Calculated properties

Formula; Symmetry; Case; Method; CQ(⁶⁹Ga) [MHz]; Spin density integrated over the atom's Voronoi cell [electrons]
alpha-GaN; -; iron at the gallium position adjacent to indium at the gallium position, charge 0, spin 5/2, about Cs symmetry, nucleus: Ga with 4 N at 1.94 to 1.95 Å, 3.15 Å from the atom with the most spin, mean of 2 alike; DD-PBE0 on HSE06 geometries; 3.18; 0.009
β-Ga2O3; C2/m; mercury at the gallium position, charge +1, spin 1, on the Ga site with 6 O at a mean 2.00 Å, about Cs symmetry, nucleus: Ga with 4 O at 1.82 to 1.86 Å, 3.39 Å from the atom with the most spin, mean of 2 alike; DD-PBE0 on HSE06 geometries; 15.4; 0.000